Computed values

HSE06 hybrid DFT run on Fr2AsOF5 in I4mm, no. 107 finished: formation enthalpy = -2.41 eV/atom
SOGGA run on Pd3CoLa8 in R-3m, no. 166 finished: formation enthalpy = -0.27 eV/atom
revTPSS run on ZnMgGeSiO6 in Cc, no. 9 (remark: doubtful: it includes the strain energy of another functional's geometry) finished: formation enthalpy = -2.21 eV/atom
r2SCAN meta-GGA run on RuSnSr2O6 in C2/m, no. 12 finished: formation enthalpy = -2.25 eV/atom